[DFT (r2SCAN)] diamond cubic Si (space group No. 227), complex of a substitutional Ga dopant and the F interstitial (Ga_Si–F_i), charge 0, C1 symmetry, local vibrational mode: the only one, mainly a stretch of Si-F: isotope shift of the harmonic wavenumber (³⁰Si in place of ²⁸Si at a Si 1.65 Å from the defect's F) = -7.9 cm-1
[DFT (r2SCAN)] monoclinic HfO2 (space group P21/c), interstitial N, charge +2, C1 symmetry, local vibrational mode: the 2nd highest of 2, an asymmetric O-N-O stretch (remark: its lab check passed, but had no case like this): isotope shift of the harmonic wavenumber (¹⁵N in place of ¹⁴N at the defect's N) = -18.6 cm-1
[DFT (r2SCAN)] 4H-SiC (space group P63mc), C on Si's site next to interstitial C, 4H polytype, charge +2, Cs symmetry, local vibrational mode: the highest of 5, shared by the defect's C and C: isotope shift of the harmonic wavenumber (¹³C in place of ¹²C at both of the defect's C) = -54.8 cm-1